Computed values

Mg2LaPd(100) slab [Cmcm], d_slab = 10.7 Å
functional: r²SCAN
specific surface energy: 1.01 J m-2

Au2GeSb(001) slab [Pmmn], d_slab = 14.8 Å
functional: r2SCAN+SOC
remark: doubtful: it includes the strain energy of another functional's geometry
specific surface energy: 0.32 J m-2